Simulation summary

Compound	Symmetry	System	Theory	Result
VTaO₄	C2/m	-	LDA+U	maximum spin magnetic moment on a single atom 1.812 μB
Sc₃Cu₂Al₇	C2/m	neutral v_Sc (16-fold site), 36-atom simulation cell, with respect to the elemental phases	MACE-MPA-0 (machine-learned potential)	defect formation energy 2.59 eV